Simulation summary

When TiCr5Ga2 (P-4m2) (-1.5% uniaxial strain along [100]) is calculated with PBEsol, the calculated band-gap energy is 0.00 eV.

When Ti6Ge2Si (P-62m) is calculated with PET-MAD-S 1.6 (machine-learned potential), the formation energy from the elements is -0.71 eV/atom.

We ran r²SCAN on PbRhSc3SiY3 (P-6) (-3.6% biaxial strain in the (0001) plane, other dimensions held) and found that its average nearest-neighbor distance is 2.867 angstrom, its minimum first-shell distance around Sc is 2.745 angstrom and its maximum first-shell Sc–neighbour separation r_max is 3.495 angstrom.

When Al10MgO16 (R3m) is calculated with HSE06, the calculated band-gap energy is 6.59 eV.